r2SCAN and r2SCAN+rVV10 predicts that Bi2Se2S (R-3m) has a high-frequency dielectric constant of 14.2, a lattice contribution to the permittivity ε_latt of 41.0, a RI of 3.77, an optical anisotropy Δn of 0.839, a sub-bandgap reflectance of 0.338 and a high-frequency polarizability α_∞ of 27.3 Å³ per formula unit.
HSE06 with spin–orbit coupling predicts that p-type carriers in RuAl2 (#139) has a S at carrier concentration 1e+18 cm⁻³ and T = 300 K of 419 uV/K, a S at carrier concentration 1e+19 cm⁻³ and T = 300 K of 228 uV/K, a S at carrier concentration 1e+20 cm⁻³ and T = 300 K of 79 uV/K and a S at carrier concentration 1e+21 cm⁻³ and T = 300 K of 39 uV/K.